Calculated properties

1. amorphous InGaZnO4 of low density (5.53 g/cm³), O atom (bonded to 2 Ga and 2 Zn at 1.88 to 2.23 Å), defect-free, quenched sample 2: LAK on r2SCAN geometries (remark: such values missed their lab check; a learned potential made the glass) electric quadrupole coupling constant C_Q of the O-17 nucleus 3.86 MHz